With vdW-DF-cx, we obtain for MoPt2 in Immm a lowest optical phonon at the zone centre (negative if imaginary) of 112.8 cm⁻¹.
With r²SCAN, we obtain for InGa2AlAs3P in Cm (remark: doubtful) a static permittivity of 12.6.
Calculations on BeNaAgSiSe4 in I-4 with RS-DDH yield a calculated band gap of 2.77 eV.
Calculations on TiP-type zirconium monoarsenide in P6_3/mmc (initial space group P63/mmc) with HSE06 yield a density of states within about 0.2 eV of the Fermi level of 0.238 states/eV per atom.
With PBEsol+DMFT, we obtain for Rh3NiGa2 in P-3m1 (+1.5% [0001]/[11-20] shear strain) a largest lasting moment of a d shell in the paramagnet of 0.578 μB, a largest instantaneous moment of a d shell of 1.190 μB and a mass enhancement of the quasiparticles of 1.826.
With HSE06, we obtain for ordered KInSi1.5Ge0.5O6 in P1 a calculated band gap of 5.16 eV.
Calculations on Pb3SnSeTe3 in P4/mmm (+2% biaxial strain in the (001) plane) with optB88-vdW (remark: without LO-TO splitting) yield a top optical phonon of 114 cm⁻¹.
Calculations on NiCu3Ag2 in P-3m1 (+2% [0001] uniaxial strain, lateral dimensions fixed) with PBEsol yield a lowest optical phonon at the zone centre (negative if imaginary) of 45.63 cm⁻¹.